First-principles data

With HSE06-D3(BJ)//r²SCAN+rVV10, we obtain for a neutral Te atom on Si's site in clean Si(001)-2×1, strained by +3.0% in its plane (2.51 nm² cell) (remark: r2SCAN+rVV10 missed its lab check; includes a rearrangement of the surface; its electronic state is in doubt) a segregation energy from the ninth atomic layer to the top atomic layer (negative if favourable) of -3.06 eV, a segregation energy from the ninth atomic layer to the second atomic layer (negative if favourable) of -1.24 eV and a segregation energy from the ninth atomic layer to the fourth atomic layer (under a dimer row) (negative if favourable) of -1.55 eV.
With RPBE//r²SCAN+rVV10, we obtain for a neutral Pb atom on Si's site in clean Si(001)-(2×1) under +3.0% biaxial strain (2.51 nm² surface cell) (remark: r2SCAN+rVV10 missed its lab check) a segregation energy from the ninth atomic layer to the top atomic layer (negative if favourable) of -1.75 eV, a segregation energy from the ninth atomic layer to the second atomic layer (negative if favourable) of -0.54 eV, a segregation energy from the ninth atomic layer to the third atomic layer (between the dimer rows) (negative if favourable) of -0.50 eV, a segregation energy from the ninth atomic layer to the third atomic layer (under a dimer row) (negative if favourable) of -0.20 eV, a segregation energy from the ninth atomic layer to the fourth atomic layer (between the dimer rows) (negative if favourable) of -0.34 eV and a segregation energy from the ninth atomic layer to the fourth atomic layer (under a dimer row) (negative if favourable) of 0.06 eV.